Computed values

formula & space group & case & functional & remark & result & experiment \\
\hline
bulk Janus 3R-MoSSe & - & - & PBE+D3(BJ) & - & orientationally averaged effective hole mass (harmonic average) 0.764 m0 & - \\
stishovite (SiO2) & P42/mnm & (100) surface, 6.4 Å film & PBEsol & doubtful: it includes the strain energy of another functional's geometry & surface energy 1.29 J m-2 & SiO2 (amorphous): mean surface energy = 0.259 J/m² (296 K, heat of solution) \\
Ag$_3$Al$_5$ & Amm2 & neutral Al-on-Ag antisite defect (next to 4 Ag and 8 Al), 32-site supercell & PBEsol & - & mean radial shift ⟨Δr⟩ of the defect's first neighbours (negative if inward) -0.004 Å; maximum displacement of a host atom from its unrelaxed position 0.044 Å & - \\
ordered AlP$_{0.2}$As$_{0.6}$Sb$_{0.2}$(11-20) & R3m & 6.0 Å slab & LDA & - & conduction band minimum below the vacuum level 5.27 eV & - \\
Ga$_2$NP(11-20) & R3m & 7.0 Å slab & LDA & doubtful: it includes the strain energy of another functional's geometry & surface energy 0.68 J m-2 & - \\
SrCu2O3 & Pmmn & - & PBE & - & lattice parameter a 3.988 Å; unit cell dimension b 11.57 Å & - \\
MnP-type RhGe(1 0 0) & - & 5.7 Å slab & PBE & doubtful & density of electronic states g(E) within roughly 0.2 eV on either side of the Fermi level 0.609 states/eV per atom & - \\
zinc-blende GaN(1 1 0) & F-43m & 9.5 Å slab & Stillinger-Weber (force field) & - & surface energy 2.42 J m-2 & - \\
BeGeAs$_2$(11-20) & R3m & 3.8 Å slab & PBE+D3(BJ) & - & ionization potential (IP) 5.30 eV & - \\
NbNiSi & F-43m & Pt on the Ni site, 1 out of 8 & r2SCAN & - & density of electronic states g(E) within roughly 0.4 eV on either side of the Fermi level 0.629 states/eV per atom & - \\
ordered Na$_2$MgSe$_{1.5}$S$_{0.5}$ & Fmm2 & - & PBEsol+D3(BJ) & - & atomic volume 25.8 Å³ per atom & - \\
K2NiF4-type Rb$_2$CdCl$_4$(1 0 0) & - & 10.4 Å slab & PBEsol & - & conduction band minimum below the vacuum level 3.00 eV & - \\
ordered Cd$_{0.5}$Hg$_{0.5}$Se(11-20) & P3m1 & 4.3 Å slab & revPBE & - & calculated minimum direct energy gap 2.127 eV & - \\
ordered ZnSn$_{0.5}$Si$_{0.5}$O$_3$ & R3 & Ag on the Zn site (3-fold site), 1 out of 8 & PET-OMat-S (machine-learned potential) & - & energy of substitution 3.37 eV & - \\
In$_6$P$_5$As(0 1 0) & Cm & 12.5 Å slab & PET-MAD-S 1.6 (machine-learned potential) & - & surface energy 0.72 J m-2 & - \\
CuPt-ordered Ga$_{0.5}$Al$_{0.5}$As(11-20) & - & 4.0 Å slab & PBE & doubtful: it includes the strain energy of another functional's geometry & surface energy 0.51 J m-2 & - \\